zinc-blende CdS (space group F-43m), at 4 GPa by PBE -> birefringence (n$_{e}$ − n$_{o}$) 0.000 [experiment: CdS (P63mc) at ambient pressure: size of the birefringence 0.018 (single crystal, at 650 nm)]